DySbO3 (Pnma) was studied in r²SCAN, where its energy gain upon hole self-trapping equals 0.23 eV and its position of the hole polaron level relative to the valence band edge equals 1.01 eV.
Within r²SCAN, lanthanum yttrium scandium oxide (LaYSc2O6) (Pmc2_1) is found to have an energy gain upon hole self-trapping of 0.49 eV and a position of the hole polaron level relative to the valence band edge of 1.85 eV.
Within r²SCAN, orthorhombic BeSiN2 (Pna21) is found to have an energy gain upon hole self-trapping of 0.15 eV and a position of the hole polaron level relative to the valence band edge of 1.29 eV.
KNaTlGaF6 (P42/mmc) was studied in r²SCAN, where its energy gain upon hole self-trapping equals 1.14 eV and its position of the hole polaron level relative to the valence band edge equals 2.92 eV.
rubidium calcium cadmium fluoride (Rb2CaCdF6) (P4/mcc) was studied in r²SCAN, where its energy gain upon hole self-trapping equals 0.83 eV, its position of the hole polaron level relative to the valence band edge equals 2.38 eV and its energy barrier for small-polaron hopping of holes equals 0.18 eV.
Within r2SCAN+rVV10, gallium(II) chloride (GaCl2) (Pnna) is found to have an energy gain upon hole self-trapping of 1.04 eV and a position of the hole polaron level relative to the valence band edge of 2.65 eV.
15R-zinc(II) sulfide was studied in r²SCAN (remark: no self-trapped carrier was found), where its energy gain upon hole self-trapping equals 0.00 eV.
Within r²SCAN, (NH4)3MgZn4Ga2F15 (C2) is found to have an energy gain upon hole self-trapping of 1.90 eV and a position of the hole polaron level relative to the valence band edge of 3.83 eV.
Within r²SCAN, Li29MgZnO(CN2)15(NH2) (Cm) is found to have an energy gain upon hole self-trapping of 1.04 eV and a position of the hole polaron level relative to the valence band edge of 2.59 eV.
Zn5O4F2 (Pmn2_1) was studied in r²SCAN (remark: no self-trapped carrier was found), where its energy gain upon hole self-trapping equals 0.00 eV.
ThB2O5 (P2_1/c) was studied in r²SCAN, where its energy gain upon hole self-trapping equals 0.61 eV and its position of the hole polaron level relative to the valence band edge equals 2.03 eV.
strontium germanate (SrGeO3) (P-1) was studied in r²SCAN, where its energy gain upon hole self-trapping equals 0.77 eV and its position of the hole polaron level relative to the valence band edge equals 1.97 eV.
Within r²SCAN, zirconium oxide (ZrO2) (P4_2/nmc) is found to have an energy gain upon hole self-trapping of 0.48 eV and a position of the hole polaron level relative to the valence band edge of 1.83 eV.
actinium beryllium oxide (Ac4Be3O9) (R3) was studied in r²SCAN, where its energy gain upon hole self-trapping equals 0.76 eV, its position of the hole polaron level relative to the valence band edge equals 2.17 eV and its energy level above the VBM of a hole self-trapped on O equals 2.17 eV.
CsRb5Mg5Br2Cl14 (I4mm) was studied in r2SCAN+rVV10, where its energy gain upon hole self-trapping equals 0.26 eV and its position of the hole polaron level relative to the valence band edge equals 1.37 eV.